Relaxed structures from a DFT study of N2O adsorbed on Ru(0001) precovered with 2.9 CH2CHCH2 per nm²

They can include metastable forms and reference structures, such as a clean host or a free molecule. Learned potentials proposed many of the starting structures, and made any amorphous part.

A slab (C9H15N2ORu64), relaxed in rev-vdW-DF2 with the first 32 atoms held:
91
Lattice="10.8425 0 0 -5.4212 9.3898 0 0 0 22.5" pbc="T T F"
Ru 0 1.565 6
Ru 2.711 1.565 6
Ru 5.421 1.565 6
Ru 8.132 1.565 6
Ru -1.355 3.912 6
Ru 1.355 3.912 6
Ru 4.066 3.912 6
Ru 6.777 3.912 6
Ru -2.711 6.26 6
Ru 0 6.26 6
Ru 2.711 6.26 6
Ru 5.421 6.26 6
Ru -4.066 8.607 6
Ru -1.355 8.607 6
Ru 1.355 8.607 6
Ru 4.066 8.607 6
Ru 1.355 0.783 8.138
Ru 4.066 0.783 8.138
Ru 6.777 0.783 8.138
Ru 9.487 0.783 8.138
Ru 0 3.13 8.138
Ru 2.711 3.13 8.138
Ru 5.421 3.13 8.138
Ru 8.132 3.13 8.138
Ru -1.355 5.477 8.138
Ru 1.355 5.477 8.138
Ru 4.066 5.477 8.138
Ru 6.777 5.477 8.138
Ru -2.711 7.825 8.138
Ru 0 7.825 8.138
Ru 2.711 7.825 8.138
Ru 5.421 7.825 8.138
Ru 5.428 1.542 10.226
Ru 6.794 3.921 10.246
Ru -4.057 8.597 10.249
Ru 8.121 1.547 10.286
Ru 0.004 1.564 10.266
Ru 2.704 1.565 10.284
Ru -1.334 3.914 10.256
Ru 1.369 3.911 10.295
Ru 4.062 3.921 10.268
Ru -2.712 6.254 10.268
Ru 0.026 6.25 10.266
Ru 2.713 6.257 10.273
Ru 5.429 6.261 10.279
Ru -1.34 8.581 10.257
Ru 1.36 8.61 10.283
Ru 4.082 8.61 10.285
Ru 4.042 0.745 12.31
Ru 9.461 0.764 12.314
Ru 0.004 3.121 12.321
Ru 5.434 3.175 12.286
Ru -1.394 5.513 12.319
Ru 4.094 5.486 12.315
Ru -2.691 7.848 12.314
Ru 2.722 7.861 12.333
Ru 1.352 0.776 12.376
Ru 6.76 0.797 12.388
Ru 2.771 3.116 12.402
Ru 8.198 3.101 12.366
Ru 1.393 5.457 12.378
Ru 6.855 5.452 12.359
Ru 0.002 7.793 12.379
Ru 5.43 7.817 12.38
N 5.236 1.602 13.663
C -2.712 5.088 14.237
C -1.612 2.802 14.304
N 4.926 2.759 14.323
O 3.556 2.981 14.342
C 1.413 7.011 14.35
H -0.603 3.274 14.427
H -1.667 5.51 14.362
H 2.361 7.618 14.383
C -4.152 8.633 14.392
C 1.341 0.671 14.54
C 8.082 3.647 14.478
C 1.573 5.594 14.53
C 0.198 7.758 14.541
H -3.178 8.087 14.453
C 5.494 7.848 14.553
H 9.182 1.803 14.757
H 2.563 5.23 14.829
H 2.293 1.097 14.871
H 7.471 5.709 14.863
H 5.609 6.826 14.926
H 0.312 8.797 14.864
H 0.467 1.144 14.998
H 7.19 3.239 14.961
H 0.756 5.075 15.045
H -0.617 7.23 15.05
H 4.641 8.375 14.996

A slab (C9H15N2ORu64), relaxed in rev-vdW-DF2 with the first 32 atoms held:
91
Lattice="10.8425 0 0 -5.4212 9.3898 0 0 0 22.5" pbc="T T F"
Ru 0 1.565 6
Ru 2.711 1.565 6
Ru 5.421 1.565 6
Ru 8.132 1.565 6
Ru -1.355 3.912 6
Ru 1.355 3.912 6
Ru 4.066 3.912 6
Ru 6.777 3.912 6
Ru -2.711 6.26 6
Ru 0 6.26 6
Ru 2.711 6.26 6
Ru 5.421 6.26 6
Ru -4.066 8.607 6
Ru -1.355 8.607 6
Ru 1.355 8.607 6
Ru 4.066 8.607 6
Ru 1.355 0.783 8.138
Ru 4.066 0.783 8.138
Ru 6.777 0.783 8.138
Ru 9.487 0.783 8.138
Ru 0 3.13 8.138
Ru 2.711 3.13 8.138
Ru 5.421 3.13 8.138
Ru 8.132 3.13 8.138
Ru -1.355 5.477 8.138
Ru 1.355 5.477 8.138
Ru 4.066 5.477 8.138
Ru 6.777 5.477 8.138
Ru -2.711 7.825 8.138
Ru 0 7.825 8.138
Ru 2.711 7.825 8.138
Ru 5.421 7.825 8.138
Ru -1.345 3.912 10.234
Ru 5.434 1.548 10.255
Ru 8.127 1.546 10.289
Ru 0.022 1.566 10.274
Ru 2.719 1.557 10.261
Ru 1.371 3.908 10.285
Ru 4.076 3.912 10.261
Ru 6.797 3.914 10.282
Ru 0.012 6.248 10.252
Ru -2.71 6.259 10.262
Ru 2.708 6.258 10.269
Ru 5.435 6.257 10.263
Ru -4.058 8.609 10.267
Ru -1.357 8.587 10.27
Ru 1.359 8.61 10.281
Ru 4.06 8.598 10.286
Ru 3.994 0.727 12.327
Ru 9.504 0.754 12.324
Ru 8.185 3.141 12.324
Ru 5.43 3.172 12.317
Ru -1.345 5.466 12.285
Ru 4.077 5.489 12.297
Ru 0 7.778 12.319
Ru 5.413 7.796 12.309
Ru 1.305 0.775 12.382
Ru 6.744 0.807 12.398
Ru -0.002 3.148 12.384
Ru 2.78 3.112 12.379
Ru 1.384 5.463 12.366
Ru 6.791 5.458 12.374
Ru -2.684 7.819 12.38
Ru 2.71 7.849 12.392
N 5.214 1.565 13.668
C 0.09 1.048 14.235
H 9.879 0.626 14.328
N 4.868 2.7 14.338
O 3.489 2.881 14.344
C -1.074 3.309 14.321
H 8.784 2.788 14.431
C -4.005 6.976 14.39
C 1.489 7.088 14.391
H 5.89 7.566 14.444
C 0.108 2.496 14.467
C 6.698 5.554 14.534
C 1.528 5.652 14.511
H 0.484 7.572 14.472
C -2.779 7.712 14.545
C 2.615 7.955 14.561
H -1.082 4.291 14.806
H 5.721 5.171 14.847
H 0.702 0.439 14.919
H 2.462 5.223 14.899
H -2.845 8.736 14.925
H 2.398 8.977 14.886
H 0.982 2.913 14.978
H 7.535 5.027 15.007
H 0.639 5.2 14.96
H -1.944 7.149 14.98
H 3.505 7.513 15.026

A slab (C9H15N2ORu64), relaxed in rev-vdW-DF2 with the first 32 atoms held:
91
Lattice="10.8425 0 0 -5.4212 9.3898 0 0 0 22.5" pbc="T T F"
Ru 0 1.565 6
Ru 2.711 1.565 6
Ru 5.421 1.565 6
Ru 8.132 1.565 6
Ru -1.355 3.912 6
Ru 1.355 3.912 6
Ru 4.066 3.912 6
Ru 6.777 3.912 6
Ru -2.711 6.26 6
Ru 0 6.26 6
Ru 2.711 6.26 6
Ru 5.421 6.26 6
Ru -4.066 8.607 6
Ru -1.355 8.607 6
Ru 1.355 8.607 6
Ru 4.066 8.607 6
Ru 1.355 0.783 8.138
Ru 4.066 0.783 8.138
Ru 6.777 0.783 8.138
Ru 9.487 0.783 8.138
Ru 0 3.13 8.138
Ru 2.711 3.13 8.138
Ru 5.421 3.13 8.138
Ru 8.132 3.13 8.138
Ru -1.355 5.477 8.138
Ru 1.355 5.477 8.138
Ru 4.066 5.477 8.138
Ru 6.777 5.477 8.138
Ru -2.711 7.825 8.138
Ru 0 7.825 8.138
Ru 2.711 7.825 8.138
Ru 5.421 7.825 8.138
Ru 5.435 1.555 10.248
Ru -1.327 3.918 10.248
Ru 8.13 1.543 10.282
Ru 0.015 1.562 10.287
Ru 2.719 1.56 10.269
Ru 1.369 3.912 10.289
Ru 4.061 3.919 10.265
Ru 6.793 3.924 10.259
Ru -2.703 6.267 10.278
Ru 0.014 6.255 10.263
Ru 2.71 6.263 10.27
Ru 5.432 6.258 10.275
Ru -4.054 8.602 10.265
Ru -1.352 8.588 10.253
Ru 1.355 8.607 10.282
Ru 4.068 8.608 10.283
Ru 4.046 0.75 12.31
Ru 9.487 0.786 12.333
Ru 0.014 3.106 12.33
Ru 5.417 3.195 12.306
Ru -1.371 5.497 12.326
Ru 4.098 5.505 12.309
Ru 6.787 5.486 12.337
Ru -0.004 7.779 12.323
Ru 5.407 7.802 12.308
Ru 1.344 0.761 12.386
Ru 6.744 0.803 12.377
Ru 2.762 3.119 12.398
Ru 8.155 3.128 12.355
Ru 1.382 5.457 12.369
Ru -2.714 7.829 12.389
Ru 2.715 7.857 12.396
N 5.258 1.614 13.649
C -1.389 2.48 14.193
C -2.646 4.644 14.163
N 4.902 2.75 14.338
O 3.527 2.931 14.353
H -0.422 3.03 14.384
H -1.696 5.219 14.375
C 1.476 7.053 14.395
C 8.249 3.231 14.475
C 1.481 5.615 14.521
H 0.479 7.555 14.47
C -2.962 9.29 14.541
C 1.246 0.648 14.564
H 9.5 1.471 14.637
H 7.326 5.179 14.589
C -2.877 7.862 14.563
C 2.613 7.909 14.567
H 3.38 0.466 14.709
H 0.352 0.101 14.891
H 0.572 5.176 14.948
H 2.399 5.159 14.914
H -3.786 7.338 14.887
H 2.403 8.927 14.911
H 1.331 1.667 14.953
H 7.413 2.767 15.004
H -1.957 7.442 14.984
H 3.504 7.456 15.016

A slab (C9H15N2ORu64), relaxed in rev-vdW-DF2 with the first 32 atoms held:
91
Lattice="10.8425 0 0 -5.4212 9.3898 0 0 0 22.5" pbc="T T F"
Ru 0 1.565 6
Ru 2.711 1.565 6
Ru 5.421 1.565 6
Ru 8.132 1.565 6
Ru -1.355 3.912 6
Ru 1.355 3.912 6
Ru 4.066 3.912 6
Ru 6.777 3.912 6
Ru -2.711 6.26 6
Ru 0 6.26 6
Ru 2.711 6.26 6
Ru 5.421 6.26 6
Ru -4.066 8.607 6
Ru -1.355 8.607 6
Ru 1.355 8.607 6
Ru 4.066 8.607 6
Ru 1.355 0.783 8.138
Ru 4.066 0.783 8.138
Ru 6.777 0.783 8.138
Ru 9.487 0.783 8.138
Ru 0 3.13 8.138
Ru 2.711 3.13 8.138
Ru 5.421 3.13 8.138
Ru 8.132 3.13 8.138
Ru -1.355 5.477 8.138
Ru 1.355 5.477 8.138
Ru 4.066 5.477 8.138
Ru 6.777 5.477 8.138
Ru -2.711 7.825 8.138
Ru 0 7.825 8.138
Ru 2.711 7.825 8.138
Ru 5.421 7.825 8.138
Ru -2.721 6.277 10.25
Ru 2.735 6.271 10.246
Ru 0.005 1.568 10.281
Ru 2.729 1.566 10.273
Ru 5.436 1.567 10.266
Ru 8.142 1.558 10.258
Ru -1.373 3.907 10.273
Ru 1.384 3.899 10.257
Ru 4.074 3.916 10.258
Ru 6.784 3.914 10.27
Ru -0.006 6.261 10.26
Ru 5.424 6.264 10.266
Ru -4.066 8.61 10.285
Ru -1.332 8.596 10.272
Ru 1.341 8.608 10.287
Ru 4.079 8.608 10.271
Ru 1.344 0.82 12.327
Ru 9.505 0.8 12.325
Ru 5.432 3.139 12.301
Ru 0.009 3.2 12.344
Ru -1.405 5.456 12.335
Ru 1.409 5.473 12.292
Ru 6.821 5.476 12.303
Ru -2.692 7.811 12.321
Ru 2.732 7.83 12.303
Ru 4.084 0.763 12.403
Ru 6.794 0.763 12.37
Ru 2.699 3.054 12.367
Ru 8.098 3.116 12.395
Ru 4.085 5.441 12.374
Ru 0.034 7.763 12.388
Ru 5.454 7.819 12.387
N -0.105 4.903 13.745
C 2.202 2.053 14.258
O 0.327 7.042 14.339
H 9.158 1.145 14.424
H 1.364 1.291 14.353
C 8.147 1.631 14.383
N 0.75 5.717 14.358
C 4.161 6.898 14.42
C 3.731 0.041 14.462
C 7 0.772 14.523
C 3.509 1.448 14.503
C 4.119 5.471 14.547
H 3.183 7.416 14.511
C 8.126 3.05 14.572
C 5.347 7.707 14.551
H -2.58 8.781 14.562
H 4.277 2.091 14.946
H 1.902 2.912 14.876
H -1.791 3.536 14.888
H 3.174 5.051 14.903
H -0.799 9.007 14.923
H 1.757 9.137 14.864
H 6.141 1.238 15.016
H 7.22 3.462 15.029
H 5.019 4.998 14.958
H 6.223 7.2 14.974
H 5.199 8.715 14.953

A slab (C9H15N2ORu64), relaxed in rev-vdW-DF2 with the first 32 atoms held:
91
Lattice="10.8425 0 0 -5.4212 9.3898 0 0 0 22.5" pbc="T T F"
Ru 0 1.565 6
Ru 2.711 1.565 6
Ru 5.421 1.565 6
Ru 8.132 1.565 6
Ru -1.355 3.912 6
Ru 1.355 3.912 6
Ru 4.066 3.912 6
Ru 6.777 3.912 6
Ru -2.711 6.26 6
Ru 0 6.26 6
Ru 2.711 6.26 6
Ru 5.421 6.26 6
Ru -4.066 8.607 6
Ru -1.355 8.607 6
Ru 1.355 8.607 6
Ru 4.066 8.607 6
Ru 1.355 0.783 8.138
Ru 4.066 0.783 8.138
Ru 6.777 0.783 8.138
Ru 9.487 0.783 8.138
Ru 0 3.13 8.138
Ru 2.711 3.13 8.138
Ru 5.421 3.13 8.138
Ru 8.132 3.13 8.138
Ru -1.355 5.477 8.138
Ru 1.355 5.477 8.138
Ru 4.066 5.477 8.138
Ru 6.777 5.477 8.138
Ru -2.711 7.825 8.138
Ru 0 7.825 8.138
Ru 2.711 7.825 8.138
Ru 5.421 7.825 8.138
Ru 2.734 1.566 10.246
Ru -0.003 1.568 10.27
Ru 5.437 1.571 10.284
Ru 8.134 1.552 10.264
Ru -1.343 3.914 10.274
Ru 1.362 3.913 10.271
Ru 4.072 3.911 10.27
Ru 6.778 3.914 10.259
Ru -2.703 6.259 10.279
Ru 0.005 6.253 10.261
Ru 2.709 6.263 10.272
Ru 5.429 6.258 10.269
Ru -4.06 8.591 10.257
Ru -1.363 8.61 10.291
Ru 1.364 8.605 10.26
Ru 4.074 8.611 10.27
Ru 4.104 0.729 12.348
Ru 6.798 0.8 12.317
Ru 9.46 0.8 12.322
Ru -0.035 3.137 12.325
Ru 2.701 3.113 12.322
Ru 8.162 3.109 12.312
Ru -1.364 5.463 12.318
Ru 4.071 5.479 12.32
Ru 0.008 7.814 12.318
Ru 5.412 7.84 12.306
Ru 1.332 0.806 12.363
Ru 5.448 3.119 12.388
Ru 1.352 5.453 12.382
Ru 6.795 5.508 12.39
Ru 2.74 7.837 12.387
Ru -2.675 7.878 12.381
C 1.611 1.984 14.229
C -2.431 9.241 14.253
H 3.912 0.487 14.419
H 2.555 2.588 14.354
C 5.473 4.763 14.358
H 4.46 5.245 14.401
C 1.362 7.02 14.365
H 0.394 7.587 14.404
C 1.734 0.565 14.48
C 5.487 3.331 14.543
C 1.257 5.596 14.541
C 6.588 5.648 14.544
C 2.551 7.807 14.55
H 0.756 2.501 14.686
H 6.341 6.675 14.84
H -2.283 8.317 14.835
H 0.283 5.223 14.876
H 2.403 8.839 14.882
H 0.935 0.065 15.036
H 4.578 2.895 14.972
H 6.403 2.92 14.982
H 2.107 5.105 15.034
H 7.47 5.24 15.049
H 3.394 7.309 15.045
O 9.418 1.147 16.028
N 9.275 2.326 16.085
N -1.7 3.454 16.112

A slab (C9H15N2ORu64), relaxed in rev-vdW-DF2 with the first 32 atoms held:
91
Lattice="10.8425 0 0 -5.4212 9.3898 0 0 0 25" pbc="T T F"
Ru 0 1.565 6
Ru 2.711 1.565 6
Ru 5.421 1.565 6
Ru 8.132 1.565 6
Ru -1.355 3.912 6
Ru 1.355 3.912 6
Ru 4.066 3.912 6
Ru 6.777 3.912 6
Ru -2.711 6.26 6
Ru 0 6.26 6
Ru 2.711 6.26 6
Ru 5.421 6.26 6
Ru -4.066 8.607 6
Ru -1.355 8.607 6
Ru 1.355 8.607 6
Ru 4.066 8.607 6
Ru 1.355 0.783 8.138
Ru 4.066 0.783 8.138
Ru 6.777 0.783 8.138
Ru 9.487 0.783 8.138
Ru 0 3.13 8.138
Ru 2.711 3.13 8.138
Ru 5.421 3.13 8.138
Ru 8.132 3.13 8.138
Ru -1.355 5.477 8.138
Ru 1.355 5.477 8.138
Ru 4.066 5.477 8.138
Ru 6.777 5.477 8.138
Ru -2.711 7.825 8.138
Ru 0 7.825 8.138
Ru 2.711 7.825 8.138
Ru 5.421 7.825 8.138
Ru -1.332 3.915 10.246
Ru 8.135 1.548 10.259
Ru 0.01 1.561 10.279
Ru 2.724 1.56 10.263
Ru 5.438 1.569 10.279
Ru 1.363 3.913 10.271
Ru 4.065 3.905 10.274
Ru 6.774 3.916 10.269
Ru -2.706 6.262 10.274
Ru 0.009 6.262 10.26
Ru 2.712 6.259 10.264
Ru 5.432 6.256 10.276
Ru -4.057 8.6 10.262
Ru -1.353 8.609 10.271
Ru 1.357 8.6 10.271
Ru 4.071 8.607 10.281
Ru 4.112 0.809 12.339
Ru 6.744 0.787 12.313
Ru 9.503 0.797 12.338
Ru 0.014 3.1 12.336
Ru 2.728 3.145 12.315
Ru 5.385 3.123 12.325
Ru -1.368 5.484 12.322
Ru 4.094 5.455 12.317
Ru 6.76 5.479 12.347
Ru 0.003 7.836 12.324
Ru 5.409 7.794 12.313
Ru 1.358 0.774 12.371
Ru 8.108 3.122 12.365
Ru 1.372 5.457 12.383
Ru -2.708 7.812 12.381
Ru 2.732 7.84 12.392
C -1.302 2.425 14.188
C -2.607 4.569 14.153
H -1.649 5.155 14.322
H -0.344 2.998 14.379
C 1.464 7.086 14.382
H 0.485 7.622 14.446
C -2.749 9.351 14.39
H 3.632 0.528 14.467
C 1.466 0.727 14.528
C 8.325 3.162 14.484
C 1.419 5.652 14.537
C -2.673 7.925 14.541
H 7.382 5.109 14.603
C 2.627 7.909 14.558
H 9.62 1.429 14.659
H 1.584 1.751 14.895
H -1.726 7.525 14.92
H 2.444 8.938 14.89
H 0.617 0.19 14.969
H 0.495 5.247 14.963
H 2.317 5.195 14.968
H -3.556 7.445 14.98
H 3.5 7.437 15.022
H 7.531 2.693 15.07
O 3.522 2.924 16.076
N 4.49 3.613 16.119
N 5.41 4.278 16.137

A slab (C9H15N2ORu64), relaxed in rev-vdW-DF2 with the first 32 atoms held:
91
Lattice="10.8425 0 0 -5.4212 9.3898 0 0 0 25" pbc="T T F"
Ru 0 1.565 6
Ru 2.711 1.565 6
Ru 5.421 1.565 6
Ru 8.132 1.565 6
Ru -1.355 3.912 6
Ru 1.355 3.912 6
Ru 4.066 3.912 6
Ru 6.777 3.912 6
Ru -2.711 6.26 6
Ru 0 6.26 6
Ru 2.711 6.26 6
Ru 5.421 6.26 6
Ru -4.066 8.607 6
Ru -1.355 8.607 6
Ru 1.355 8.607 6
Ru 4.066 8.607 6
Ru 1.355 0.783 8.138
Ru 4.066 0.783 8.138
Ru 6.777 0.783 8.138
Ru 9.487 0.783 8.138
Ru 0 3.13 8.138
Ru 2.711 3.13 8.138
Ru 5.421 3.13 8.138
Ru 8.132 3.13 8.138
Ru -1.355 5.477 8.138
Ru 1.355 5.477 8.138
Ru 4.066 5.477 8.138
Ru 6.777 5.477 8.138
Ru -2.711 7.825 8.138
Ru 0 7.825 8.138
Ru 2.711 7.825 8.138
Ru 5.421 7.825 8.138
Ru 0.004 1.558 10.255
Ru 2.726 1.568 10.269
Ru 5.434 1.566 10.256
Ru 8.141 1.558 10.254
Ru -1.363 3.908 10.282
Ru 1.377 3.91 10.268
Ru 4.07 3.915 10.266
Ru 6.787 3.909 10.276
Ru -2.707 6.262 10.271
Ru 0.007 6.256 10.286
Ru 2.719 6.263 10.259
Ru 5.422 6.262 10.267
Ru -4.064 8.601 10.269
Ru -1.345 8.605 10.272
Ru 1.354 8.609 10.278
Ru 4.069 8.601 10.264
Ru 1.333 0.772 12.292
Ru 9.507 0.801 12.329
Ru 5.436 3.141 12.303
Ru 0.02 3.163 12.296
Ru -1.33 5.495 12.331
Ru 1.328 5.485 12.316
Ru 6.8 5.47 12.312
Ru -2.695 7.796 12.316
Ru 0.004 7.789 12.328
Ru 2.69 7.812 12.328
Ru 4.047 0.757 12.378
Ru 6.792 0.786 12.365
Ru 2.674 3.09 12.384
Ru 8.153 3.15 12.408
Ru 4.083 5.459 12.376
Ru 5.44 7.834 12.399
C 8.267 1.755 14.346
H 9.242 1.196 14.394
C 4.244 7.101 14.415
C 3.738 0.572 14.519
C 7.059 0.966 14.502
C 3.601 2.002 14.498
C 2.325 2.673 14.488
C 4.175 5.662 14.522
H 3.276 7.642 14.509
C 8.354 3.165 14.583
C 5.437 7.877 14.577
H 1.461 2.028 14.719
H 4.481 2.61 14.746
H 2.832 0.012 14.789
H -1.52 3.576 14.882
H 3.236 5.279 14.934
H 5.32 8.903 14.937
H 1.777 9.355 14.926
H 4.644 0.152 14.961
H 6.241 1.507 14.991
H 2.255 3.635 15
H 5.062 5.183 14.957
H 6.308 7.358 14.992
H 7.498 3.64 15.075
O 1.409 7.374 16.749
N 0.976 6.267 16.806
N 0.563 5.21 16.853
